DFT results

## YAuOSe (P4/nmm)
r2SCAN results
electron effective mass: 0.25 electron masses

## RbLuMnS3 (Cmcm)
r2SCAN+rVV10 results
distance to the next valence band of its spin: 0.00 eV

## K3ScNb2O8 (P-3m1)
r2SCAN results
electron effective mass: 1.20 electron masses

## Cs3PuO4(OH)2·H2O (P21/c)
r2SCAN shifted to the HSE06 gap results
refractive index at long wavelengths: 1.76
electronic permittivity: 3.08
refractive index at 589 nm: 1.79
birefringence at long wavelengths: 0.111
birefringence at 589 nm: 0.120
Abbe number: 28

## Mg7Pt2Au2 (Imm2)
r2SCAN results
nearest neighbours (Mg–Pt): 2.64 Å
nearest neighbours (Mg–Au): 2.70 Å

## Lu3Rh9Sn3Si2 (P-62m), Mössbauer signal from 119Sn nuclei
r2SCAN results
isomer shift against CaSnO3 or SnO2 (Sn): 1.42 mm/s
quadrupole splitting (Sn): -0.31 mm/s
field gradient Vzz (Sn): 3.26 ×10²¹ V/m²
field gradient's asymmetry (Sn): 0.93

## NaMg2AlF8 (Cmmm)
r2SCAN results
hole mass (along b): 3.1 m_e

## Cs2RbNpF8 (I-4m2)
r2SCAN+U results
other spins edge below the valence band top: 1.04 eV
other spins edge above the conduction band bottom: 1.31 eV

## LaTeF (P-6m2)
r2SCAN results
hole mass (in the ab plane): 0.85 m_e
hole mass (along c): 1.1 m_e

## TlCrOsO6 (P312)
r2SCAN results
volume: 11.9 Å³ per atom

## Co2P2O7 (C2/c)
r2SCAN+U results
nearest neighbours (P–O): 1.50 Å
nearest neighbours (Co–O): 1.98 Å

## LaRhBi (Pnma)
r2SCAN results
absorption of a small sphere in water (400 to 700 nm): 12 μm²/μm³
absorption of a small sphere in water (700 to 1350 nm): 6.7 μm²/μm³